Calculated properties

Y4Cu2AuSb8 (No. 115) by r2SCAN+rVV10 → magnetic moment 0.00 Bohr magnetons per atom
zinc blende InSb (No. 216) by hybrid DFT (HSE06) → magnetic moment 0.00 Bohr magnetons per atom